{"compound": "HfO₂:Sc (Pca2₁, 12.5% cation-site substitution, 3.12% of O sites vacant for charge balance)", "system": "(001) film at +2% biaxial strain, one quasi-random Hf28Sc4O62 cell, single domain, axis 1 the long one and 3 along the polarization as counted from fluorite", "method": "DFT (r2SCAN)", "remark": "not checked against measurements", "elastic constant C44 [GPa]": 77, "elastic constant C55 [GPa]": 49, "elastic constant C66 [GPa]": 89}
{"compound": "Si2N2O", "space_group": "Cmc21", "system": "vacancy of N, charge -2, spin 1/2, about C1 symmetry, nucleus: Si with 1 O at 1.68 Å, 2 N at 1.78 to 1.82 Å and 1 Si at 2.36 Å, 2.36 Å from the atom with the most spin", "method": "hybrid DFT (HSE06)", "remark": "the isotropic part lacks core polarization", "principal ²⁹Si hyperfine value (smallest in size) [MHz]": -19.3, "principal ²⁹Si hyperfine value (middle in size) [MHz]": -24.3, "principal ²⁹Si hyperfine value (largest in size) [MHz]": -49.4}
{"compound": "platinum silicide (PtSi)", "space_group": "Pnma", "system": "F at an interstitial site", "method": "DFT (r2SCAN)", "remark": "not checked against measurements; the crystal distorts easily, so it may depend on the cell; a host atom left its site as it relaxed", "formation energy relative to that of F's most stable site (extreme Pt-rich limit, where a native defect costs no energy) [eV]": 1.17, "formation energy relative to that of F's most stable site (extreme Si-rich limit, where a native defect costs no energy) [eV]": 1.71, "formation energy relative to that of F's most stable site (chemical potentials midway between their two extremes) [eV]": 1.43}
{"compound": "ZrO2", "space_group": "P42/nmc", "system": "Pb on Zr's site", "method": "DFT (r2SCAN)", "remark": "this charge state isn't settled", "Bader charge of the Pb atom (defect charge +2) [e]": 2.22}
{"compound": "pseudomorphic Ti overlayer on Pd(111)", "method": "r²SCAN+rVV10", "remark": "this method missed its lab check on wetting; the program warned about an electronic state; the slab's magnetism may be an artefact", "energy per atom to add monolayer 1 from the unstrained bulk metal (negative if it wets) [eV]": -0.30, "energy per atom to add monolayer 2 from the unstrained bulk metal [eV]": -0.07, "change in surface energy from the first monolayer, against the bulk metal [J/m²]": -0.73, "binding energy per atom of the first monolayer against free atoms (positive if bound) [eV]": 5.17, "energy per atom to bury the first monolayer under the substrate's top layer [eV]": -1.13}
{"compound": "the reaction AlI2* → AlI* + I* on Al-terminated Al3Ti(110)", "method": "optB88-vdW//rev-vdW-DF2", "remark": "the same calculation in rev-vdW-DF2 missed its lab check; the top lies below the separated reactants or products", "activation barrier from the adsorbed reactant [eV]": 0.24}
{"compound": "the reaction Al(CH2CHCH2)I* → AlI* + CH2CHCH2* on Al/Rh-terminated RhAl(110)", "method": "harmonic transition-state theory on optB88-vdW//rev-vdW-DF2", "remark": "the same calculation in rev-vdW-DF2 missed its lab check on barriers", "log10 of the forward rate constant in s⁻¹ (200 °C)": 9.3, "log10 of the forward rate constant in s⁻¹ (300 °C)": 9.9, "log10 of the forward rate constant in s⁻¹ (400 °C)": 10.3, "log10 of the backward rate constant in s⁻¹ (300 °C, per site at unit coverages)": 7.6}
{"compound": "amorphous SiO2 with 4.1 OH per nm², carrying the product of O-H* + Ru(dmpd)2 → O-Ru(dmpd)* + Hdmpd", "system": "reaction Ru(dmpd)* + H2 → RuH* + Hdmpd, 1.45 nm² cell", "method": "ωB97M-V//r²SCAN+rVV10", "remark": "not checked against measurements; a spin crossing wasn't calculated; one patch of a glass that a learned potential made; the precursor's own reaction is doubtful; the slab has a lower form", "activation barrier (from the adsorbed state) [eV]": 0.42, "transition-state energy (relative to the separated reactants) [eV]": -0.20}
{"compound": "clean C54-TiSi₂(001)", "system": "reacted SiCl4 (split into Cl3Si (on Si and Ti) and Cl (on Ti)), coverage 0.64 per nm²", "method": "r²SCAN on r²SCAN+rVV10 geometries", "remark": "the thin slab distorts; the surface is metastable, as it has a lower form; other products may be lower", "work function with the adsorbate [eV]": 4.21}
{"compound": "β-Si₃N₄(0001) surface with 6.0 NH₂ groups and 6.0 NH groups per nm²", "system": "etch step (*N)2(*NH)Si(OH) + HF(g) → (*N)(*NH)SiF(OH) + *NH (HF breaking the Si-N back bond (to *N)), 1.50 nm² cell", "method": "HSE06-D3(BJ)//r²SCAN+rVV10 with a ωB97M-V cluster correction", "remark": "r2SCAN+rVV10 missed its lab check on barriers; a higher saddle may lie on the way", "activation barrier (from the adsorbed state) [eV]": 2.00, "transition-state energy (relative to the separated reactants) [eV]": 1.33, "reverse barrier [eV]": 1.17}
{"compound": "2H-tungsten diselenide", "space_group": "P6₃/mmc", "system": "P–H defect pair (P(Se)–Hᵢ), 2H polytype, at the measured lattice, charge 0, C3v symmetry", "method": "DFT (r2SCAN)", "bond length P-H (at the defect) [Å]": 1.407, "net spin moment [μB]": 0}
{"compound": "bare Mo(110) surface", "system": "F atom (bonded to W, and to 2 Mo of the surface; one of 2 alike) of intact adsorbed WF6, coverage 0.89 per nm²", "method": "RPBE ΔSCF on r²SCAN+rVV10 geometries", "remark": "not checked against measurements; partly dissociated, with a bond stretched by over 18%; at best metastable, as a reacted form is lower", "core-level F 1s binding-energy shift (relative to F bonded to W in gaseous WF6, after adding the adsorbate-free surface's work function) [eV]": -4.57}